First-principles data

hydroxylated anatase TiO2(001), with 4.7 terminal OH per nm², reaction O-H* + ZrCp(NMe2)3 → O-Zr(C5H5)(NMe2)2* + HNMe2 (first ligand exchange), 1.28 nm² cell | r2SCAN+rVV10 | new Zr-O bond length in the product 2.17 Å
α-cristobalite SiO$_2$(101) slab with 4.9 single Si–OH groups per square nanometer of surface, reaction Ge-O-H* + Zr(NMe2)4 → Ge-O-Zr(NMe2)3* + HNMe2 (next cycle's ligand exchange; following O-H* + GeCl4 → O-GeCl3* + HCl and then O-GeCl3* + H2O → O-GeCl2(OH)* + HCl and then O-GeCl2(OH)* + H2O → O-GeCl(OH)2* + HCl and then O-GeCl(OH)2* + H2O → O-Ge(OH)3* + HCl; the grafted Ge is bonded to one O of the surface), 1.63 nm² supercell | r2SCAN+rVV10 | newly formed Zr–O bond distance in the final state 2.03 Å